AgTiNbO5 (space group Pnma) by DFT-r2SCAN => magnetic moment 0.00 μB per atom
Mo2O5 (space group C2/m) by r2SCAN+U => magnetic moment 0.00 μB per atom
Cr2IrSe5 (space group Pm) by r2SCAN+rVV10 (remark: the magnetic order is undecided) => magnetic moment 0.00 μB per atom
Ti2VCN2 (space group R3m) by DFT-r2SCAN => magnetic moment 0.00 μB per atom
BaCoPtO4 (space group Cm) by r2SCAN+U => magnetic moment 0.00 μB per atom
Cu20Fe2O13 (space group R-3m) by r2SCAN+U => magnetic moment 0.00 μB per atom
ReN2 (space group P21/c) by DFT-r2SCAN => magnetic moment 0.00 μB per atom
Co3Ni4Cu (space group R-3m) by DFT-r2SCAN (remark: the magnetic order is undecided) => magnetic moment 1.02 μB per atom
La2BiCoTiN3 (space group P4/nmm) by DFT-PBEsol => magnetic moment 0.00 μB per atom
NaAgNi3O8 (space group R-3m) by r2SCAN+U => magnetic moment 0.00 μB per atom
Be3Sb2P4 (space group R3m) by r2SCAN+rVV10 => magnetic moment 0.00 μB per atom
Sc9B (space group P-6m2) by DFT-r2SCAN (remark: the magnetic order is undecided) => magnetic moment 0.57 μB per atom